Calculated properties

With r²SCAN, we obtain for TiInCuTe3 in #11 a shear modulus of 15 GPa and a Young's modulus of 39 GPa. With r2SCAN+rVV10 with HSE06 band edges, we obtain for lithium bromide (100) (Fm-3m) deposited on gallium arsenide (110) (F-43m) a valence offset (film less substrate) of -2.70 eV and a conduction offset (film less substrate) of 2.13 eV. With r2SCAN+rVV10, we obtain for indium(101) (I4/mmm) deposited on lanthanum oxide (0001) (P-3m1) (remark: this method failed a lab check: work of separation) a work of separation of 0.553 J/m². Calculations on a tungsten diselenide/zirconium diselenide van der Waals heterostructure with r2SCAN+rVV10 yield a binding energy of 15.6 meV/Å², a spacing of 3.51 Å and an interface dipole of -0.101 eV. Calculations on Fm-3m TiC(100) on P63mc BeO(10-10) with r2SCAN+rVV10 with HSE06 band edges (remark: this method failed a lab check: a barrier's change between two metals on one substrate) yield an electron barrier of 5.59 eV and a hole barrier of 4.01 eV. Calculations on yttrium scandate (100) (Pnma) deposited on gallium nitride (110) (F-43m) with r2SCAN+rVV10 with HSE06 band edges yield a valence offset (film less substrate) of -1.53 eV and a conduction offset (film less substrate) of 1.77 eV. Calculations on xenon(110) (Fm-3m) deposited on RbLaSe2(10-14) (R-3m), lattice match 2 with r2SCAN+rVV10 yield a work of separation of 0.129 J/m², a shortest distance across of 3.65 Å and an interface dipole of -0.204 eV. With r2SCAN+rVV10, we obtain for magnesium chloride (0001) (P-3m1) deposited on indium monoselenide (0001) (P63/mmc) a work of separation of 0.177 J/m², a shortest distance across of 3.59 Å and an interface dipole of -0.0605 eV. With r2SCAN with HSE06 band edges, we obtain for rhodium deposited on Ga2AsSb(110) (remark: this method failed a lab check: a barrier's change between two contacts on one III–V crystal; this method failed a lab check: a barrier's change between two nitrides or other such compounds on Si or Ge) an electron barrier of 0.151 eV and a hole barrier of 0.260 eV. With r2SCAN+rVV10, we obtain for ruthenium(0001) (P63/mmc) deposited on lithium hydride (100) (Fm-3m), lattice match 2 a shortest distance across of 1.80 Å and an interface dipole of 3.81 eV. Calculations on BeCsP in #194 with r²SCAN yield a density of 3.93 g/cm³, an energy above competing phases of 137 meV/atom and a cohesive energy of 3.08 eV/atom. Calculations on yttrium monosilicide deposited on zinc sulfide (110) with r²SCAN yield an interface energy of -1.61 J/m². With r2SCAN+rVV10 with HSE06 band edges, we obtain for cadmium sulfide (10-10) (P63mc) deposited on calcium sulfide (100) (Fm-3m) a valence offset (film less substrate) of 0.330 eV and a conduction offset (film less substrate) of -0.874 eV. Calculations on tungsten disulfide (0001) (P63/mmc) deposited on gallium(II) sulfide (0001) (P63/mmc) with r2SCAN+rVV10 yield a work of separation of 0.268 J/m², a shortest distance across of 3.56 Å and an interface dipole of 0.0329 eV. With r2SCAN+rVV10, we obtain for Fm-3m PbSe(110) on C2/m As2Te3(201) a work of separation of 0.371 J/m², a shortest distance across of 3.24 Å and an interface dipole of 0.118 eV. Calculations on SrLiNaSiO4 in #82 with r²SCAN yield a volume of 12 Å³/atom. With r2SCAN+rVV10 with HSE06 band edges, we obtain for rubidium calcium fluoride (100) (Pm-3m) deposited on barium hexafluorosilicate (10-10) (R-3m) a valence offset (film less substrate) of 0.841 eV and a conduction offset (film less substrate) of -0.757 eV. With r²SCAN, we obtain for Al3Zr8Y in #123 an energy of formation of -0.3 eV/atom. Calculations on molybdenum diselenide (0001) (P63/mmc) deposited on CuBS2(110) (I-42d) with r2SCAN+rVV10 with HSE06 band edges yield a valence offset (film less substrate) of 0.824 eV and a conduction offset (film less substrate) of -0.511 eV. Calculations on amorphous Ga0.6Zr0.4O1.7 on 4H-SiC with r²SCAN (remark: a learned potential made the glass) yield an insulator density of 5.08 g/cm³ and an insulator's optical permittivity of 3.84. With r2SCAN+rVV10, we obtain for BaGe in #63 (partner: GaN(10-10)) a work of adhesion to GaN(10−10) by r2SCAN+rVV10 of 1.47 J/m², a wetting ratio with GaN(10−10) by r2SCAN+rVV10 of 1.88 and an energy of the interface with GaN(10−10) by r2SCAN+rVV10 of 1.01 J/m². Calculations on strontium sulfide (100) (Fm-3m) deposited on boron nitride (0001) (P63/mmc) with r2SCAN+rVV10 with HSE06 band edges yield a valence offset (film less substrate) of 1.72 eV and a conduction offset (film less substrate) of -0.383 eV. Calculations on Immm RbO(001) on C2/m MnPS3(001) with r2SCAN+rVV10 with HSE06 band edges yield a valence offset (film less substrate) of 1.61 eV and a conduction offset (film less substrate) of 2.12 eV. With r²SCAN, we obtain for wurtzite ZnO (partner: Pt(111), face: (1 1 0)) a work of adhesion to Pt(111) by r2SCAN of 1.13 J/m², a wetting ratio with Pt(111) by r2SCAN of 0.33 and an energy of the interface with Pt(111) by r2SCAN of 1.73 J/m².